Simulation summary

With DD-RSH-CAM, we obtain for Cr on the Al site in cubic ordered In0.25Al0.75As (space group P-43m) (an ordered alloy) a nearest-neighbour Cr–As distance, charge state 0 of 2.51 Å, a displacement of Cr from the lattice site in charge state 0 of 0.04 Å, a nearest-neighbour Cr–As distance, charge state -1 of 2.56 Å and a displacement of Cr from the lattice site in charge state -1 of 0.01 Å.
Calculations on the Na-vacancy pair (Na_Cd–V_Cd) in zinc-blende cadmium(II) telluride (space group F-43m) (charge -1, atom: Te with 1 Te at 2.79 Å, 2 Cd at 2.91 Å and 1 Na at 3.08 Å, 2.4 Å from the defect) with HSE06 ΔSCF on r2SCAN geometries (remark: such values missed their lab check, which had only other elements) yield a Te 3d core-level shift (CLS) referenced to the ideal bulk crystal of 0.37 eV.